{"compound": "Cs2Mg2S3", "space_group": "C2/m, no. 12", "method": "HSE06", "computed energy band gap [eV]": 3.5}